Simulation summary

Task: estimate the PBEsol ΔSCF on r²SCAN+rVV10 geometries result for an I atom (bonded to 3 Ir of the surface) of reacted HfI4 (split into HfI3 (on Ir) and I (on Ir)) on adsorbate-free Ir(111) (surface concentration Γ = 0.98 nm⁻²) (remark: not checked against measurements; other products may be lower).
Answer: ΔBE(I 3d5/2) vs. I bonded to Hf in HfI₄(g) (adsorbate-free surface work function Φ added) -0.80 eV

Task: estimate the r²SCAN ΔSCF on r²SCAN+rVV10 geometries result for an I atom (bonded to Hf, and to Al of the surface; one of 3 alike) of intact adsorbed HfI4 on bare, unpassivated (0001) surface of the α polymorph of Al₂O₃ (surface concentration Γ = 0.73 nm⁻²) (remark: not checked against measurements; at best metastable, as a reacted form is lower).
Answer: I 3d5/2 XPS chemical shift referenced to the I atom bonded to Hf in the free HfI₄ molecule -1.38 eV, initial-state contribution to the iodine 3d5/2 chemical shift from iodine bonded to hafnium in HfI₄ vapour -0.59 eV and final-state contribution to the I 3d5/2 core-level shift relative to I bonded to Hf in gas-phase HfI₄ -0.79 eV

Q: What does HSE06 ΔSCF on r²SCAN+rVV10 geometries give for an I atom (in H2ISi; bonded to Si; accepting an H bond from O) of the adsorbed product of the step O-H* + SiH2I2 → O-SiH2I* + HI on α-cristobalite SiO2(101) with 4.9 single silanols per nm² (coverage 0.61 per nm²) (remark: not checked against measurements; the product may have lower forms)?
A: The I 3d5/2 XPS chemical shift referenced to the I atom bonded to Si in the free SiH₂I₂ molecule is -0.39 eV.